{"formula": "AgPtY2(110) surface", "sg": "P4/mmm, #123", "case": "5.0 Å thick", "xc": "HSEsol", "remark": "doubtful: it includes the strain energy of another functional's geometry", "surface energy [J/m²]": 1.06}